compound, case, functional, remark, Si-29 contact hyperfine constant [MHz], axial spin-dipolar term b of the ²⁹Si A-tensor (A∥ = a_iso + 2b) [MHz]
Si-I, "S at a substitutional site (SSi), charge +1, spin 1/2, about C3v symmetry, nucleus: Si with 4 Si at 2.35 to 2.37 Å, 3.77 Å from the atom with the most spin, mean of 6 alike", DD-PBE0 on HSE06 geometries, the isotropic part lacks core polarization, -10.6, -0.65